Calculations on HfZrIr2Sn2 [Pmn21] with LDA (remark: doubtful: it includes the strain energy of another functional's geometry) yield an E_form of -0.6 eV atom⁻¹.